Calculated properties

hexagonal FeNiSi (P6₃/mmc) by PBEsol+SOC → magnetic moment per atom 0.51 Bohr magnetons per atom
trigonal HfTiBr₆ (P3̄1m), +3% biaxial strain in the (11-20) plane by rev-vdW-DF2 (remark: doubtful: the k-mesh, or the interpolation on it, may be too coarse) → magnetic moment per atom 0.07 Bohr magnetons per atom
rhombohedral Tl₄MnPbF₁₂ (R3̄m), at 6 GPa by HSE06 → magnetic moment per atom 0.17 Bohr magnetons per atom
VCu3 (Pm-3m) by LDA → magnetic moment per atom 0.70 Bohr magnetons per atom